Task: estimate the DFT-HSE06 result for a zirconium-for-titanium substitution in CuPdRhTi in Pmmm (1 in 8).
Answer: energy of substitution -0.34 eV

Task: estimate the SevenNet-0 (machine-learned potential) result for a tin-for-aluminum substitution in Al3Ca2Mg in R-3m (1 in 24).
Answer: energy of substitution -0.58 eV

Q: What does DFT-HSE06 give for a neutral oxygen vacancy (site 1 of 3) in BaO4SiSr in P21/m (28-atom cell)?
A: The computed largest energy gap near the Fermi level is 3.833 eV and the computed energy gap between occupied and unoccupied states is 3.833 eV.

Q: What does r2SCAN+SOC give for Cu5Mo in R-3c?
A: The density of states within about 0.4 eV of the Fermi energy is 0.738 states/eV per atom.

Task: estimate the LAK result for In substituting for Zn in ZnSiO3 in R3m (1 in 7).
Answer: computed largest energy gap near the Fermi level 2.948 eV and computed energy gap between occupied and unoccupied states 0.000 eV

Q: What does DFT-HSE06 give for a thin film exposing the (0001) face of Mo2Ta5 (about 13 Å thick ({111} on the underlying cubic axes), with Nb for the outermost Ta)?
A: The density of states within about 0.2 eV of the Fermi energy is 0.929 states/eV per atom.

Q: What does HISS give for a (010) slab of Cu2SiTe3 in Cc (6.2 Å film)?
A: The computed VBM–CBM gap is 0.00 eV.

Task: estimate the DFT (LDA) result for Zn substituting for Ge in A15 Mo3Ge in Pm-3n (1 in 8).
Answer: density of states within about 0.4 eV of the Fermi energy 0.501 states/eV per atom

Q: What does DFT-HSE06 give for a (110) slab of Mg2PdSc in F-43m (4.7 Å film)?
A: The computed VBM–CBM gap is 0.00 eV.

Q: What does rVV10 give for C3N2H4I in C2/m?
A: The average volume per atom is 12.5 Å^3/atom.

Q: What does vdW-DF2 give for a gallium-for-silicon substitution in beta-SiZr (1 in 12)?
A: The density of states within about 0.4 eV of the Fermi energy is 0.337 states/eV per atom.

Task: estimate the DFT-PBEsol result for a (0001) slab of EuHg3 in P63/mmc (5.0 Å film) (remark: not the ground state).
Answer: work function Φ 3.66 eV

Q: What does mBEEF give for a (010) slab of CrV in Cmmm (4.1 Å film)?
A: The surface energy per unit area is 2.95 J/m2.

Task: estimate the DFT-r2SCAN result for an yttrium-for-platinum substitution in half-Heusler GePtTi (1 in 8).
Answer: a 6.058 Å, average distance from the impurity site to the 8 nearest atoms 3.023 Å and relative variation of the volume per atom 5.678 %

Task: estimate the DFT-r2SCAN result for a neutral nitrogen vacancy (next to 3 Hf and 2 Zr) in Hf2N4Zr in Cmcm (42-atom cell).
Answer: avg. 1NN radial relaxation around the defect (+ outward, − inward) 0.085 Å and maximum atomic displacement in the host lattice 0.109 Å

Q: What does DFT-PBEsol give for a (100) slab of PdRh2 in I4/mmm (4.0 Å film)?
A: The density of states within about 0.2 eV of the Fermi energy is 2.079 states/eV per atom.

Q: What does DFT-r2SCAN give for CoRu7 in P-6m2?
A: The lowest zone-center optical phonon frequency (negative if imaginary) is 64.41 cm-1.

Q: What does AM05 give for a thin film exposing the (001) face of Bi2GaIn6 (about 8 Å thick (on the ordered crystal's own axes), with Sn for the outermost In) (remark: doubtful)?
A: The density of states within about 0.2 eV of the Fermi energy is 0.564 states/eV per atom.

Task: estimate the MACE-MPA-0 (machine-learned potential) result for a hafnium-for-titanium substitution in PS2Ti2 in R-3m (1 in 14) (remark: doubtful: it includes the strain energy of another functional's geometry).
Answer: energy of substitution -0.58 eV

Task: estimate the r2SCAN+rVV10 result for a bromine-for-iodine substitution (site 3 of 3) in I3NbO in C2 (5.56% Br).
Answer: a 14.51 Å, b 3.928 Å, lattice parameter c 12.54 Å, mean separation between the doped site and its nearest neighbour (NN) 2.458 Å and relative variation of the volume per atom -0.700 %

Task: estimate the PET-OMAD-S+D3(BJ) (machine-learned potential) result for ordered Ga0.25Al0.75As0.5Sb0.5 in Pm.
Answer: elastic-constant Debye temperature TD 300.2 K

Q: What does PET-OMAD-S (machine-learned potential) give for AlAsB2PSb in Cm?
A: The longitudinal wave speed cL in a polycrystal is 6.278 km/s, the transverse elastic wave velocity in the polycrystal is 3.593 km/s and the elastic-constant Debye temperature TD is 459.8 K.

Task: estimate the SevenNet-l3i5 (machine-learned potential) result for O8RuSr4Ti in Cmmm.
Answer: average volume per atom 14.0 Å^3/atom

Task: estimate the DFT-r2SCAN result for zinc-blende AlP in F-43m.
Answer: a 5.479 Å
As measured, it has a = 5.451 Å (cubic).